Calculations on NaSbSe2 (space group R-3m, No. 166) with HSE06 hybrid DFT yield a theoretical lowest direct bandgap of 1.38 eV. Experiment gives NaSbSe2 (Fm-3m) a band gap of 1.3 eV (298 K, approximate).
With rev-vdW-DF2, we obtain for MoTe4I (space group P-1, No. 2) a crystal density of 6.28 g/cm³ and an E_hull (compound itself excluded from the hull) of -22 meV per atom.
With r2SCAN meta-GGA, we obtain for Na2CdSiO4 (space group I-42m, No. 121) a magnetic moment of 0.00 μB per atom.
Calculations on MgCd2TeO6 (space group P2_1/c, No. 14) with r2SCAN+rVV10 yield a magnetic moment of 0.00 μB per atom.
Calculations on YRu2Si2 (space group I4/mmm) with r2SCAN+rVV10 yield a magnetic moment of 0.00 μB per atom.
Calculations on AsOCl (space group P21) with r2SCAN meta-GGA yield a V/N of 23.7 Å³ per atom.
With r2SCAN meta-GGA, we obtain for KCrSbO6 (space group P2_1/m, No. 11) a V/N of 16.9 Å³ per atom.
Calculations on CoNiBe2 (space group Fm-3m, No. 225) with r2SCAN, harmonic yield a lowest zone-center optical phonon frequency from r2SCAN (imaginary modes shown as negative) of 299 1/cm, a r2SCAN wavenumber of the highest optical mode at Γ excluding the non-analytical term of 531 1/cm, a lowest phonon frequency at cell-doubling wave vectors from r2SCAN (negative values denote imaginary modes) of 186 1/cm, a frequency of the most unstable phonon mode from r2SCAN (negative, or 0 if all modes are stable) of 0 1/cm, an upper limit of the r2SCAN phonon spectrum of 543 1/cm and an average phonon frequency ⟨ω⟩ calculated with r2SCAN of 371 1/cm.
With r2SCAN+rVV10, from the Fermi surface, we obtain for tetragonal YC2 (space group I4/mmm, No. 139) a mean plasma energy ħω_p of 6.84 eV.
With r2SCAN, static, by perturbation theory, we obtain for LiCdBS3 (space group Cc, No. 9) a powder-averaged static SHG coefficient of 11.61 pm/V and a maximum static SHG coefficient for parallel polarizations of 17.06 pm/V.
Calculations on RuBeGe (space group P4/nmm) with r2SCAN meta-GGA yield a crystal density of 7.99 g/cm³ and a N(EF) of 0.09 per eV per atom.
Calculations on Hf2GeAs3 (space group P-4m2, No. 115) with r2SCAN meta-GGA yield a magnetic moment of 0.00 μB per atom.
With r2SCAN meta-GGA, we obtain for Au2ZnAl (space group Fm-3m, No. 225) an RMS Fermi velocity vF,rms of 14.90 10⁵ m/s.
Calculations on K2InSb2 (space group Pnma, No. 62) with r2SCAN+rVV10 yield an E_form of -0.51 eV per atom.
With G₀W₀@r2SCAN, we obtain for NaAs (space group P21/c) (gap: G0W0, wavelength: 589, thickness: 100) a theoretical Eg (G0W0, target gap for shifting the spectrum) of 1.42 eV.
With r2SCAN, for the best-conducting or the mean polarisation, we obtain for KNb3S6 (space group P-3m1) (wavelength: 555, thickness: 200) (remark: above a zero of ε1 at 1.28 eV that is too damped to count) an energy of the lowest-lying plasmon mode for the most conducting or the mean polarization of 8.22 eV.
Calculations on LuSiI (space group P-3m1, No. 164) with r2SCAN+rVV10, for the best-conducting or the mean polarisation yield an energy of the lowest-lying plasmon mode for the most conducting or the mean polarization of 16.95 eV.
Calculations on LiBaScF6 (space group F-43m) with r2SCAN meta-GGA yield an ion-clamped dielectric constant of 2.23, a lowest optical phonon frequency at Γ of 62 1/cm, a frequency of the highest optical mode at the Γ point (LO–TO splitting included) of 580 1/cm and a mean polar phonon frequency of 140 1/cm.
With rev-vdW-DF2, we obtain for Sc3C2Cl (space group P-3m1, No. 164) a V/N of 14.8 Å³ per atom.
Calculations on Na2NbWO5N (space group Pc, No. 7) with r2SCAN+rVV10 yield a crystal density of 5.95 g/cm³, an E_hull (compound itself excluded from the hull) of 21 meV per atom and an atomization energy per atom of 5.91 eV per atom.
With r2SCAN meta-GGA, we obtain for Sr2Ti3O8 (space group C2/m, No. 12) (remark: without LO-TO splitting) a maximum zone-center phonon frequency (no LO-TO splitting) of 694 1/cm.
With r2SCAN meta-GGA, we obtain for ThMn2Ge2 (space group I4/mmm, No. 139) a transport spin polarization of 0.0 %, a ħω_p (minimum over directions) of 1.89 eV, a largest principal value of the plasma frequency tensor of 2.94 eV, a bulk resistivity times mean free path, ρ0λ of 37.0 10⁻¹⁶ Ω m², a resistivity × electron MFP, best axis of 24.3 10⁻¹⁶ Ω m² and a ρ × λ (worst-case axis) of 50.1 10⁻¹⁶ Ω m².
Calculations on SrGa2O4 (space group P6_322, No. 182) with HSE06 hybrid DFT yield a theoretical lowest direct bandgap of 4.45 eV, a crystal density of 4.57 g/cm³ and an E_hull (compound itself excluded from the hull) of 91 meV per atom.
With the RPA on formation and cohesion (on PBEsol's orbitals), we obtain for MgCuSn (space group F-43m) (remark: from white Sn) an energy of formation from the elements within the RPA of -0.22 eV per atom.